Calculated properties

Task: estimate the HSEsol result for W5Ru3 in P4/mmm.
Answer: calculated energy gap 0.00 eV